Crystal; Symmetry; Case; Functional; Remark; Energy per atom relative to the bulk crystal at 0 K [eV atom⁻¹]; Energy relative to bulk, normalised to the nominal surface area (T = 0 K) [J/m2]
copper (Cu); Fm-3m, No. 225; unsupported 0.72-nm-thick nanosheet with (100) faces, made, 4-atomic-layer-thick film; r2SCAN; not checked against measurements; 0.344; 1.73
cobalt monosilicide (CoSi); P213, No. 198; freestanding [100]-oriented nanowire, 1.21 nm in diameter,, Co24Si24 per period, 48 atoms in total; r2SCAN; "not checked against measurements; magnetic here, unlike the bulk, perhaps spuriously"; 0.495; 2.28